DFT results

crystal  symmetry  system  method  remark  total (electronic + ionic) dielectric constant  observed
YAgS2  P3m1  -  DFT (PBEsol)  -  14.3  -
cubic MgHfIrIn  F-43m, #216  -  DFT (r2SCAN)  -  33.5  -
tetragonal Mg2AgInSe4  I-42m, #121  pressure: 1 GPa  DFT (PBEsol)  doubtful  9.1  -
orthorhombic LiSiNO  Pmmn, #59  -  DFT (PBEsol)  -  16.4  -
monoclinic SrOF  C2/m, #12  in the CaOF lattice  r2SCAN+D3(BJ)  -  5.4  -
rhombohedral Lu2Al2GaN5  R-3m, #166  -  DFT (r2SCAN)  -  37.6  -
Li2ZnSc2Se4S  Cm  -  DFT (r2SCAN)  -  8.2  -
ScTaO4  C2/c  on the lattice of YTaO4  DFT (r2SCAN)  -  55.5  -
cubic ordered Cd2Sn0.5Si0.5O4  F-43m, #216  -  DFT (PBEsol)  doubtful  13.1  -
monoclinic Cd5ZnS4Se2  Cm, #8  -  DFT (PBEsol)  doubtful  10.1  -
Pb2HfO4  P42/mbc  -  DFT (PBEsol)  -  17.2  -
rhombohedral In6WO12  R-3, #148  -3% (0001) biaxial strain  DFT (PBEsol)  -  33.1  -
trigonal SnGe2O6  P-31m, #162  -  DFT (r2SCAN)  -  12.2  -
rhombohedral ordered MgSe0.25Te0.75  R3m, #160  -2.4% (0001) biaxial strain  DFT (r2SCAN)  -  7.1  -
Al5N2As3  I-4m2  -  r2SCAN+D3(BJ)-ATM  -  12.1  -
cubic ordered AgCl0.75Br0.25  Pm-3m, #221  -  DFT (r2SCAN)  -  12.0  -
SrAg2Se2  I4/mmm  -  N12  doubtful  30.7  -
monoclinic HfS2  C2/m, #12  -  DFT (r2SCAN)  -  29.9  HfS2 (CdI2 type, P-3m1): static permittivity = 20.5 (in the basal plane, 298 K, infrared reflectance)
rhombohedral ordered MgSe0.8Te0.2  R3m, #160  -  DFT (PBEsol)  -  7.5  -
Ag4TeS7  P1  -  DFT (PBEsol)  doubtful  13.5  -
rhombohedral Na2SrPbBr6  R3, #146  -  DFT (PBEsol)  -  8.5  -
tetragonal SrAl2Te4  P4/nbm, #125  -  DFT (r2SCAN)  -  10.4  -
CaMg3C6  Pm  -  DFT (PBEsol)  -  11.5  -
tetragonal AgZn2InS4  I-42m, #121  -  DFT (PBEsol)  doubtful  10.1  -
Ruddlesden-Popper Ba2SnO4  I4/mmm  +1.6% biaxial strain in the (001) plane, other dimensions held  DFT (r2SCAN)  -  20.0  -
Ca4AsSeSCl  I-4m2  -0.5% uniaxial strain along [100]  DFT (PBEsol)  doubtful  13.1  -
tetragonal ordered Mg0.5Zn0.5GeP2  I-4, #82  -  DFT (r2SCAN)  -  11.5  -
NaSbO2  C2/c  -  DFT (r2SCAN)  -  18.3  -
tetragonal HfSn3O8  P-4m2, #115  -1% uniaxial deformation along [001]  DFT (PBEsol)  -  10.3  -
orthorhombic BaMg2SeS2  Immm, #71  +3% uniaxial deformation along [001]  DFT (r2SCAN)  -  14.5  -
monoclinic ordered CaMgSe0.25S0.25Te1.5  Pm, #6  -  DFT (r2SCAN)  -  8.6  -
monoclinic PbCd3Se3S  Cm, #8  -  DFT (PBEsol)  -  11.5  -